Simulation summary

When the (11-20) surface of CoRhF6 [R-3] (7.4 Å film) is calculated with HSE, the calculated energy gap is 1.72 eV.
When a chromium-on-vanadium substitution in B2 RuV (substituted fraction x = 1/16) is calculated with r²SCAN, the mean dopant-site bond length (CN = 8) is 2.658 Å.
We ran r²SCAN on a neutral platinum antisite on the silicon site (site 3 of 3) in tetragonal PtIr₃Y₂Si₄ [P-4m2, #115] (30-site supercell) and found that its average outward displacement of the defect's nearest neighbors is 0.125 Å and its largest displacement of a host atom is 0.330 Å.
We ran DFT-LDA on the (010) surface plane of monoclinic InSb₃Se₆ [P2₁/m, #11] (8.2 Å thick film) and found that its electron affinity is 4.27 eV.
We ran HSE on the (10-10) surface plane of trigonal Ga₂Mn₂Si [P-3m1, #164] (10.4 Å thick film) and found that its WF is 4.29 eV.
We ran GAM on the (11-20) surface plane of rhombohedral Al₅P₂AsSb₂ [R3m, #160] (4.1 Å thick film) and found that its electron affinity is 3.46 eV.
When the (010) surface plane of orthorhombic Ga₅Co₂La [Immm, #71] (17.1 Å thick film) is calculated with HSE03, the WF is 3.95 eV.
We ran PET-OMat-S (machine-learned potential) on an arsenic-on-antimony substitution (next to 3 Ca, 1 Hf and 2 Zr) in monoclinic ZrHfCa₂Sb₄ [P2/m, #10] (substituted fraction x = 1/16) and found that its energy of substitution is -0.68 eV.
We ran r²SCAN on neutral interstitial oxygen in trigonal OsSr₂O₆ [P-3, #147] (27-site supercell) and found that its largest displacement of a host atom is 0.868 Å.
We ran MS-PBEl on orthorhombic Rh₅Lu₂B₄ [Fmmm, #69] (remark: doubtful: it includes the strain energy of another functional's geometry) and found that its formation energy is -0.71 eV per atom.
When tetragonal Ag₂ScY₃ [P4/mmm, #123] is calculated with r²SCAN, the N(E) within ~0.2 eV of EF is 0.973 states/eV per atom.
We ran GGA-PBEsol on tetragonal TiAgCuMgS₄ [I-4, #82] and found that its mean atomic volume is 20.5 Å³ per atom.
When a neutral hydrogen interstitial in tetragonal Cu₆YGe₂ [P4/mmm, #123] (36-atom supercell, referenced to the pure elements) is calculated with r²SCAN, the E_f is 0.18 eV.
We ran r²SCAN+SOC on the (10-10) surface plane of beta2-ThNa₂F₆ (5.2 Å thick film) and found that its electron affinity is 0.92 eV.
We ran GGA-PBEsol on O substituting for N (site 3 of 4) in In3N2P [P1] (1 in 8) and found that its calculated energy gap between occupied and unoccupied states is 0.000 eV.
When an arsenic-on-germanium substitution (site 2 of 3) in tetragonal Ni₃CuY₂Ge₄ [P-4m2, #115] (substituted fraction x = 1/12) is calculated with r²SCAN, the N(E) within ~0.4 eV of EF is 0.433 states/eV per atom.
We ran optPBE-vdW on monoclinic Au₂ScLuBa₂Te₆ [C2/m, #12] and found that its mh* (harmonic average over directions) is 0.278 m_0.
When an arsenic-on-selenium substitution (next to 1 Ta and 2 W) in a sheet of WTaS₂Se₂ (substituted fraction x = 1/12) is calculated with HSE (remark: doubtful), the WF is 5.92 eV.
We ran HSEsol on the (101) surface plane of tetragonal cobalt digermanide [I4/mcm, #140] (5.6 Å thick film) and found that its WF is 4.75 eV.
When the (110) surface plane of orthorhombic Ni₃PdB₂ [Fmm2, #42] (3.7 Å thick film) is calculated with HSE, the calculated energy gap is 0.00 eV.
When monoclinic ZrSrSbAsO₈ [Cm, #8] is calculated with TM, the mean atomic volume is 15.1 Å³ per atom.
We ran DFT-LDA on the (100) surface plane of tetragonal Ni₅Ru₄V₄ [I4/m, #87] (4.6 Å thick film) (remark: doubtful: it includes the strain energy of another functional's geometry) and found that its surface energy σ is 3.45 J/m^2.
When TiNbMo [P3m1] is calculated with GGA-PBEsol, the stiffness matrix element C13 is 154.7 GPa, the stiffness matrix element C33 is 226.5 GPa, the stiffness matrix element C44 is 70.32 GPa, the Poisson's ratio νH in the Hill approximation is 0.384, the polycrystalline longitudinal elastic wave velocity vl is 5.529 km/s and the polycrystalline transverse sound velocity is 2.399 km/s.
When a neutral arsenic antisite on the hafnium site in hexagonal CoHfYAs₂ [P6₃mc, #186] (30-atom supercell, referenced to the pure elements) is calculated with PET-OMat-S+D3(BJ) (machine-learned potential), the E_f is 2.98 eV.